At the ωB97X-D3(BJ) level, gaseous Sn(OMe)4 (name: tetramethoxotin) shows a Hirshfeld charge on the Sn atom of 0.80 e and a Hirshfeld charge on each methoxo ligand of -0.20 e.
According to ωB97X-D3(BJ), the transition state of the gas-phase reaction SiCl(CH3)3 + SiH(NH2)3 → SiH(CH3)3 + SiCl(NH2)3 (singlet path; second reactant: a molecular model of a hydride on nitride; surface modeled: silicon nitride) has a Si-Cl distance (breaking bond) of 2.53 Å, a Si-Cl Mayer bond order (breaking bond) of 0.48, a Si-H distance (breaking bond) of 1.56 Å, a Si-H Mayer bond order (breaking bond) of 0.51, a Si-H distance (forming bond) of 1.65 Å and a Si-H Mayer bond order (forming bond) of 0.42.
At the RPBE//rev-vdW-DF2 level, CH3O adsorbed on Mo(110) precovered with 2.3 (Cp) per nm² (1.75 nm² cell) (remark: the same calculation in rev-vdW-DF2 missed its lab check on clean surfaces) shows a formation energy (against CH4(g), H2O(g) and H2(g)) of 0.68 eV.
At the ωB97M-V//ωB97X-D3(BJ) level, the gas-phase dissociation GaF3(OMe2) → GaF3 + Me2O (remark: not checked against measurements) shows a bond dissociation energy at 0 K of 1.29 eV.